Computed values

## Ir2S3 (space group Pbcn), (010) surface, 9.0 Å film
PET-OMAD-S (machine-learned potential) results
E_surf: 1.44 J/m²

## Au5Ag4(100) surface (space group I4/mmm, tetragonal), slab thickness = 4.3 Å
DFT (PBEsol) results
work function φ: 4.95 eV